Calculated properties

wurtzite AlN (P63mc), Be–Zr defect pair (Be_Al–Zr_Al), charge +1, C1 symmetry, atom: the defect's Be, with 3 N as neighbours / HSE06 at r²SCAN's lattice / Einstein frequency along the stiffest axis (all other atoms fixed) 705 cm-1
wurtzite GaN (P63mc), S–F defect pair (S_N–F_i), charge 0, Cs symmetry, atom: the defect's F, with 3 Ga, 5 N and 1 S as neighbours / DFT-r2SCAN / Einstein frequency along the stiffest axis (all other atoms fixed) 465 cm-1 / middle principal Einstein frequency of the atom with the rest of the lattice held fixed 455 cm-1 / lowest vibrational wavenumber from the single-atom partial Hessian (all other atoms frozen) 397 cm-1
C (Fd-3m), O substitutional, charge -2, Cs but nearly C2v symmetry, atom: the defect's O, with 2 C as neighbours / PBEsol at r²SCAN's lattice / Einstein frequency along the stiffest axis (all other atoms fixed) 926 cm-1
alpha-Al2O3 (R-3c), Be at the Al position, charge 0, C1 but nearly C3 symmetry, atom: the defect's Be, with 3 O as neighbours / DFT-r2SCAN (remark: a nearby empty level may soften the modes too much) / Einstein frequency along the stiffest axis (all other atoms fixed) 765 cm-1 / middle principal Einstein frequency of the atom with the rest of the lattice held fixed 731 cm-1 / lowest vibrational wavenumber from the single-atom partial Hessian (all other atoms frozen) 381 cm-1
HfO2 (Pca21), N on O's site next to Sc on Hf's site, charge +2, at a 3-fold site of O, C1 symmetry, atom: the defect's N, with 2 O, 1 Sc and 1 Hf as neighbours / DFT-r2SCAN / Einstein frequency along the stiffest axis (all other atoms fixed) 792 cm-1 / middle principal Einstein frequency of the atom with the rest of the lattice held fixed 563 cm-1 / lowest vibrational wavenumber from the single-atom partial Hessian (all other atoms frozen) 545 cm-1
h-BN, Al–C defect pair (Al_B–C_B), at the measured lattice, charge 0, C1 symmetry, atom: the defect's C, with 3 N as neighbours / DFT-PBEsol / Einstein frequency along the stiffest axis (all other atoms fixed) 1195 cm-1